DFT results

Q: What does r²SCAN give for HgSO₄ in Pmn2₁, No. 31?
A: The occupation n_5d per Hg atom is 9.9, the Hg 5d-band center vs. VBM (occupied states) is -4.57 eV, the occupation n_3p per S atom is 1.2, the S 3p-band center vs. VBM (occupied states) is -6.33 eV, the occupation n_2p per O atom is 4.9 and the O 2p-band center vs. VBM (occupied states) is -3.22 eV.

Task: estimate the r²SCAN result for Ba₃SrRh₂O₉ in P3̄m1, No. 164.
Answer: μ_0M_s 0.21 T and spin polarisation at the Fermi level -100 %

Task: estimate the r²SCAN+SOC result for C₂₈H₃₄ in P1̄, No. 2.
Answer: valence-band spin splitting 0.00 meV, k-linear spin-splitting coefficient of the valence band 0.00 eV Å, spin-splitting energy ΔE (CB) 0.00 meV and coefficient α of the linear-in-k spin splitting in the conduction band 0.00 eV Å

Task: estimate the r²SCAN result for NiCu₃ in R3̄m, No. 166.
Answer: real part of the relative permittivity at 633 nm -13 and imaginary permittivity ε″ at 633 nm 17

Q: What does r²SCAN give for Ca₂MgIn in Fm3̄m, No. 225?
A: The average Bader volume of Ca is 16.5 Å^3, the average Bader volume of Mg is 30.9 Å^3 and the average Bader volume of In is 52.0 Å^3.

Task: estimate the r²SCAN+rVV10 result for Na2LiAsSe4 in I-4.
Answer: average QTAIM charge of Na 0.87 e, average QTAIM charge of Li 0.88 e, average QTAIM charge of As 0.67 e and average QTAIM charge of Se -0.82 e

Task: estimate the r²SCAN result for Pd₃Pt₂In₄ in C2/m, No. 12.
Answer: occupation n_5p per In atom 2.1 and DOS-weighted average of E − E_F over occupied In 5p states -4.21 eV

Q: What does r²SCAN give for LiGaV4O8 in I-4?
A: The mean V spin moment together with the spin it induces in its surroundings is 1.85 μB.

Task: estimate the r²SCAN+rVV10 result for CsI3 in Pnma.
Answer: average QTAIM charge of Cs 0.82 e and average QTAIM charge of I -0.27 e

Q: What does r²SCAN give for AgAu₅Si in P4/mmm, No. 123?
A: The σ_abs/V for a small spherical nanoparticle in water at λ = 400–700 nm is 27 μm²/μm³ and the σ_abs/V for a small spherical nanoparticle in water at λ = 700–1350 nm is 2.4 μm²/μm³.

Q: What does r²SCAN give for CaNiRhAs₂ in I4̄m2, No. 119?
A: The lightness in the CIE L*a*b* color space is 74, the a* (CIELAB colour) is 0.00, the yellowness (b*) is 1 and the colour coordinate C* (CIELAB) is 1.

Task: estimate the r²SCAN result for VFe4Ga3 in Fmmm.
Answer: plasma energy 2.12 eV, √⟨v_F²⟩ 2.45 ×10⁵ m/s, electrical resistivity times electron MFP 29.5 ×10⁻¹⁶ Ω m², ħω_p,min 1.75 eV, highest plasma frequency ω_p in any direction 2.66 eV and ρλ product along the best axis 20.4 ×10⁻¹⁶ Ω m²